DFT results

LAK on r2SCAN geometries run on underdense amorphous InGaZnO4 of density 5.53 g/cm³, O atom (bonded to 2 In and 2 Zn; 3.93 Å from the defect) at interstitial H (charge +1; as a hydroxyl; nearest metals Zn at 2.5 Å, In at 2.6 Å, In at 2.6 Å, In at 2.7 Å and Ga at 2.9 Å) (remark: such values missed their lab check; a learned potential made the glass) finished: ¹⁷O C_Q = -1.68 MHz